1. Pb₅SnS₂Te₄ (Pm), (100) in-plane biaxial strain of -3.6%: PBEsol frequency of the lowest Γ-point optical mode (negative values denote imaginary frequencies) 26.30 cm⁻¹
2. MoVTe₄ (P-6m2), uniaxial strain ∥ [1-100]: -4.5%, transverse dimensions constant: HSE06 calculated bandgap 0.5 eV